Calculated properties

According to r²SCAN, Ti$_{4}$TaP$_{5}$ (R-3m) has a V/N of 15.7 Å³/atom.
According to GGA-PBE, Mg$_{2}$CoH$_{7}$ (Fm-3m) has a net magnetic moment μ of 0.00 μB per atom.
According to r²SCAN, Nb2I2Br5Cl (P1) has a ΔH$_{f}$ of -1.00 eV per atom.
At the r²SCAN level, BaEu$_{2}$HfO$_{6}$ (C2/m) (remark: the magnetic order is undecided) shows a net magnetic moment μ of 1.20 μB per atom.
According to r²SCAN, KCuAs (P6$_{3}$/mmc) has a shear modulus G of 19 GPa and a modulus of elasticity in tension of 49 GPa.
According to GGA-PBE, Na$_{4}$SiS$_{4}$ (P-42$_{1}$c) has a shear modulus G of 10 GPa and a modulus of elasticity in tension of 25 GPa.
At the r2SCAN+rVV10 level, Tl$_{2}$ZnFe(CN)$_{6}$ (Fm-3m) shows a ΔH$_{f}$ of 0.12 eV per atom.
According to HSE, TlInF$_{6}$ (R-3) has a computed energy gap of 4.76 eV.
According to DD-RSH-CAM with spin-orbit coupling, BiMg$_{2}$GaS$_{5}$ (P3m1) has a computed difference between the lowest direct and fundamental band gaps (E$_{dir}$ − E$_{g}$) in DD-RSH-CAM of 0.15 eV.
According to r2SCAN+rVV10, Fe(OH)3 (Pm) has a ΔH$_{f}$ of -1.23 eV per atom. In experiments on Fe(OH)3 (phase not stated), the formation enthalpy is -823 kJ/mol (298 K, crystalline).
According to r2SCAN+rVV10, CsCdAs (Cmcm) has a density of 5.40 g/cm3, a formation energy ΔE$_{cp}$ relative to the most competing phases of 35 meV per atom and an atomization energy per atom of 2.26 eV per atom.
At the GGA-PBE level, AgO (P42/mmc) (no spin) shows a shear modulus G of 12 GPa and a modulus of elasticity in tension of 36 GPa.
At the r²SCAN level, Ba$_{2}$SiO$_{3}$(CO$_{3}$) (P2$_{1}$) shows a density of 4.37 g/cm3, a formation energy ΔE$_{cp}$ relative to the most competing phases of 27 meV per atom and an atomization energy per atom of 6.16 eV per atom.
According to r2SCAN+U, SrCoF$_{5}$ (C2/c) has a density of 3.63 g/cm3.
According to r²SCAN, WNi2Ir4Ga (P4/mmm) has a net magnetic moment μ of 0.00 μB per atom.
According to DD-r2SCANH with spin-orbit coupling, tolovkite (IrSbS) (P213) has a smallest vertical gap relative to the band gap E$_{g}$, both from DD-r2SCANH of 0.14 eV.
At the r²SCAN level, V$_{3}$PTe$_{3}$ (P6$_{3}$/m) shows a ΔH$_{f}$ of -0.62 eV per atom.
According to r²SCAN, HoNiAl$_{2}$ (Cmcm) has a K$_{0}$ of 101 GPa.
According to r²SCAN, CaMnN (P4$_{2}$/mmc) has a shear modulus G of 60 GPa and a modulus of elasticity in tension of 147 GPa.
According to r²SCAN, YMnFeO4 (P21/m) has a ΔH$_{f}$ of -2.55 eV per atom.
According to r²SCAN, gersdorffite (NiAsS) (P2$_{1}$3) has a density of 6.02 g/cm3, an atomization energy per atom of 3.87 eV per atom and an electronic density of states at the Fermi level N(E$_{F}$) of 0.58 per eV per atom. Experimentally, NiAsS (P213) has a density of 5.964 g/cm³ (gersdorffite, 299 K, X-ray diffraction).
At the r2SCAN+U, with Eu²⁺ and U = 5 eV level, Eu$_{3}$SnI$_{8}$ (P1) shows a r2SCAN+U bandgap with 4f electrons treated as valence of 2.84 eV.
At the r²SCAN level, Pd3AgCd4 (P4/mmm) (no spin) shows a K$_{0}$ of 113 GPa.
According to r²SCAN, Rb$_{2}$K$_{2}$V$_{2}$O$_{7}$ (C2/m) has a V/N of 18.1 Å³/atom.